Q: What does r2SCAN+rVV10 give for a Cu self-adatom on Cu(100) with 25 at.% Ag in the outermost layer (remark: this method missed its lab check on metal adatoms; the added element's arrangement is assumed)?
A: The adatom binding energy relative to the free atom (negative = bound) is -3.273 eV.

Task: estimate the r2SCAN+rVV10 result for a W monomer on Mo(100) (remark: this method missed its lab check on metal adatoms; the slab's magnetism may be an artefact).
Answer: adatom binding energy relative to the free atom (negative = bound) -7.366 eV

Q: What does DFT-PBEsol give for a C monomer on Ru(0001) (remark: not checked against measurements)?
A: The adatom binding energy relative to the free atom (negative = bound) is -8.269 eV.

Q: What does DFT-PBEsol give for a single Si adatom on W(110) (remark: not checked against measurements)?
A: The adatom binding energy relative to the free atom (negative = bound) is -6.093 eV.